DFT results

1. Ca2SnGeSe4 (P2/m), neutral Li interstitial, 32-atom cell, from the pure elements: r2SCAN defect formation energy 0.0 eV
2. trigonal Hf4SnSe8Te2 (P3m1), As substitutional on Te (site 1 of 2), 1 in 6: r2SCAN (remark: doubtful: it includes the strain energy of another functional's geometry) substitution energy 1.1 eV
3. rhombohedral RhPt (R-3m), (10-11) facet, 7.0 Å film: r2SCAN mean distance to the nearest neighbour 2.651 Å, distance between the film's outermost nuclei 6.220 Å, shortest distance between two atoms 2.616 Å
4. orthorhombic ScMo2AlIn3 (Fmm2): MACE-MPA-0 (machine-learned potential) transverse speed of sound in a polycrystal 2.537 km/s, elastic Debye temperature 315.4 K
5. monoclinic MgCd2Cl6 (C2/m), isolated sheet, 2 layers: HSE06+D3 mean distance to the nearest neighbour 2.568 Å, height between the outermost atoms 8.956 Å, mean spacing of the layers 6.038 Å
6. Hf3VN4 (Pm-3m): r2SCAN+D3(BJ) (remark: not the ground state) volume 11 Å³/atom
7. orthorhombic YWN3 (Pmc21), (010) facet, 17.7 Å film: PET-OMAD-S+D3(BJ) (machine-learned potential) surface energy 1.6 J/m2
8. tetragonal MoRh6Ga (P4/mmm): HSE06 energy of formation -0.4 eV/atom